Computed values

crystal, symmetry, measured, functional, result
CeNb2O6, Pbcn, -, r²SCAN+U, density 5.97 g/cm³; energy above competing phases 47 meV/atom
HfCS, P-3m1, -, r²SCAN+rVV10, density 7.18 g/cm³; cohesive energy 6.57 eV/atom; states at Fermi level 0.625 per eV per atom
Li5AgBi2, "P-4m2, No. 115", -, DFT (PBE), density 5.97 g/cm³; energy above competing phases 2 meV/atom; cohesive energy 2.41 eV/atom; states at Fermi level 0.004 per eV per atom
TlFeF4, P4/mmm, -, r²SCAN+U, density 5.80 g/cm³; energy above competing phases 26 meV/atom
KB2PO6, P21, -, r2SCAN meta-GGA, density 2.96 g/cm³; energy above competing phases 30 meV/atom; cohesive energy 5.85 eV/atom
Ca6Pb2Sn, "P-3m1, No. 164", -, DFT (PBE), density 3.88 g/cm³; energy above competing phases 36 meV/atom; cohesive energy 2.83 eV/atom
Mn2Fe2SiP, "P2_1/m, No. 11", -, r2SCAN meta-GGA, density 6.50 g/cm³; energy above competing phases 64 meV/atom; cohesive energy 4.37 eV/atom; states at Fermi level 0.39 per eV per atom
MgSn2O5, "Cm, No. 8", -, r²SCAN+rVV10, density 5.53 g/cm³; energy above competing phases 173 meV/atom; cohesive energy 4.92 eV/atom
AgSc2S3Cl, "P3m1, No. 156", -, r²SCAN+rVV10, density 3.82 g/cm³; energy above competing phases 102 meV/atom; cohesive energy 4.89 eV/atom
CaLaFeAs4, Fmm2, -, r2SCAN meta-GGA, density 5.44 g/cm³; energy above competing phases 100 meV/atom; cohesive energy 4.02 eV/atom; states at Fermi level 0.11 per eV per atom
KSrIr4Ge4, "P4/mmm, No. 123", -, r2SCAN meta-GGA, density 9.95 g/cm³; cohesive energy 5.21 eV/atom; states at Fermi level 0.25 per eV per atom
Mn2OI2, "I4/mmm, No. 139", -, r²SCAN+U+rVV10, density 5.05 g/cm³; energy above competing phases 106 meV/atom
Tl2Cu2PdO4, "I4/mmm, No. 139", -, r²SCAN+rVV10, density 7.71 g/cm³; energy above competing phases 150 meV/atom; cohesive energy 3.80 eV/atom; states at Fermi level 0.39 per eV per atom
KIrPtB2, "Fdd2, No. 43", -, DFT (PBE), density 9.52 g/cm³; energy above competing phases -48 meV/atom; cohesive energy 5.49 eV/atom; states at Fermi level 0.14 per eV per atom
Bi2Hg3S2Cl8, "C2/m, No. 12", Bi2Hg3S2Cl8 (monoclinic): density 5.744 g/cm³ (calculated from X-ray cell), DFT (PBE), density 5.30 g/cm³; energy above competing phases -1 meV/atom; cohesive energy 2.30 eV/atom
Cs5AuSn4, P-1, -, r2SCAN meta-GGA, density 4.42 g/cm³; energy above competing phases 31 meV/atom; cohesive energy 2.36 eV/atom